DFT results

reaction of adsorbed cyclo[C(CC)CHCHCCHCH] with adsorbed O to adsorbed cyclo[C(CC)CCHCCHCH] and OH on Ru(101̄1) / r²SCAN+rVV10//rev-vdW-DF2 (remark: the same calculation in rev-vdW-DF2 missed its lab check) / energy barrier measured from the isolated adsorbed reactants 1.88 eV
dissociation of BOC(CH₃)(CHC(CH₃)(O))* into acac* and B* on Ir(111), acac: acetylacetonate / rev-vdW-DF2 (remark: this method missed its lab check) / transition-state energy relative to the adsorbed reactant 1.72 eV
an extra K atom in hydrogenated amorphous silicon carbonitride (SiCN:H) with 39% H, Fermi level at mid-gap / PBEsol on r²SCAN geometries (remark: not checked against measurements; the glass is a bond-switching model) / minimum-energy charge state q 1 e
amorphous multicomponent oxide with In, Ga and Zn cations in a mole ratio of 1:1:2, Zn atom (bonded to 4 O; 3.75 Å from the defect) at interstitial H (charge -1; as a hydroxyl; nearest metals Zn at 2.5 Å, Zn at 2.6 Å, Ga at 2.9 Å, In at 3.4 Å and Ga at 3.5 Å) / LAK on r²SCAN geometries (remark: such values missed their lab check; a learned potential made the glass; metals trap two of the electrons, and in HSE06 such forms are almost never as stable as charge +1) / ⁶⁷Zn NQCC (C_Q) 15.3 MHz
4H-SiC, C-on-Si antisite next to the H interstitial (C_Si–Hᵢ), in its lowest form at each charge / HSE06 (remark: not checked against measurements) / change in defect formation energy at -1.5% volumetric strain under hydrostatic deformation, charge state -1, Fermi level at the VBM -28 meV / change in defect formation energy at +1.5% volumetric strain under hydrostatic deformation, charge state -1, Fermi level at the VBM 23 meV / formation enthalpy change of the defect in charge state -1 with -2% equibiaxial strain in the (001) plane, Fermi energy at the valence-band edge 2 meV / formation enthalpy change of the defect in charge state -1 with +2% equibiaxial strain in the (001) plane, Fermi energy at the valence-band edge -237 meV / formation enthalpy change of the defect in charge state -1 with uniaxial loading along [100] to -1% strain, preferred orientation, Fermi energy at the valence-band edge -162 meV / formation enthalpy change of the defect in charge state -1 with uniaxial loading along [100] to +1% strain, preferred orientation, Fermi energy at the valence-band edge -122 meV
W, Zn at a substitutional site (Zn_W) / PBEsol (remark: this method missed its lab check) / trace of the relaxation volume tensor -1.7 Å^3 / dE_f/dε for biaxial strain in the (110) plane, tension positive 41 meV/% / slope of defect formation energy vs. axial tensile strain, uniaxial stress in the [100] direction 16 meV/%
the gas-phase dissociative ionization e⁻ + Si(OH)(OtBu)2 → Si(OtBu)2⁺ + OH + 2 e⁻ / r²SCAN-D4//ωB97X-D3(BJ) (remark: not checked against measurements) / thermodynamic threshold energy at 0 K 11.19 eV
gaseous MoF2Cl4⁺, doublet, cation of: tetrachlorodifluoromolybdenum / ωB97X-D3(BJ) / Hirshfeld partial charge on molybdenum 0.90 e / Hirshfeld charge per F atom -0.14 e / lowest Cl Hirshfeld atomic charge 0.09 e / most positive Hirshfeld charge on a single Cl atom 0.10 e / Hirshfeld spin density on Mo 0.01 / Hirshfeld spin density on each fluorine atom 0.00
the reaction MoO(HCl)(NH2)* → MoO(NH2)* + HCl* on Mo/N-terminated β-Mo2N(001) / optB88-vdW//rev-vdW-DF2 (remark: the same calculation in rev-vdW-DF2 missed its lab check; only an estimate, as no saddle converged; the top lies below the separated reactants or products) / transition-state energy relative to the adsorbed reactant -0.06 eV
reduced-density amorphous InGaZnO₄ (ρ = 5.53 g cm⁻³), Ga atom (bonded to 4 O; 3.17 Å from the defect) at interstitial H (charge -1; as H on metal; nearest metals In at 1.9 Å, In at 2.3 Å, Ga at 3.2 Å, In at 3.2 Å and In at 3.3 Å) / r2SCAN (remark: not checked against measurements; a learned potential made the glass; usually not the lowest form at this charge; without the cell's charged background, about 0.2 eV higher per unit of positive charge; with the core hole its sign may differ) / initial-state Ga 1s binding energy relative to the average for gallium in the defect-free film 0.06 eV / Ga 1s binding energy shift without final-state effects, relative to the same atom in the absence of the defect -0.18 eV
MgO, As interstitial (Asᵢ), charge +3, no free-carrier scattering, 1e20 defects/cm³ / r²SCAN + T-matrix and Boltzmann transport (remark: this method missed its lab check on dopants that give free carriers; the defect's scattering is probably a little low) / lattice thermal conductivity κL at 300 K with the defect modeled as a massless force-constant perturbation 30.8 W/(m·K)
proton bound to O at the 180° domain wall on (11-20) in R3c LiNbO3, the Y wall, charge +1, defect at (0.625, 0.875, 0.25) of the non-polar parent's rhombohedral cell, one defect per 82 Å² of wall / PBEsol on r²SCAN+rVV10 geometries (remark: not checked against measurements) / energy barrier for moving the defect-free domain wall over the same wall area 0.172 eV